Simulation summary

[r2SCAN] Sc4PdAgZn2 (R-3m): ε_2 at 0.5 eV excluding the intraband (Drude) term = 52, ε_2 at 0.75 eV excluding the intraband (Drude) term = 16, ε_2 at 1 eV excluding the intraband (Drude) term = 8.0, ε_2 at 1.25 eV excluding the intraband (Drude) term = 8.3, ε_2 at 1.5 eV excluding the intraband (Drude) term = 9.9, ε_2 at 2 eV excluding the intraband (Drude) term = 8.1